Q: What does PET-OMat-S (machine-learned potential) give for AlZr3Ti2 (P4/mmm, #123)?
A: The atomic volume is 20 Å³ per atom.

Task: estimate the r²SCAN+SOC result for Mg4SSe2Te (R3m).
Answer: formation energy from the elements -1.4 eV atom⁻¹

Q: What does DFT (r2SCAN) give for BeZnS2 (P-4m2, #115) (ε_[001] = +3%, uniaxial)?
A: The atomic volume is 17 Å³ per atom.

Task: estimate the WC result for Si2CGe (P-4m2, #115) (ε_[100] = -0.5%, uniaxial).
Answer: electronic density of states near the Fermi level (within about 0.2 eV) 0.100 states/eV per atom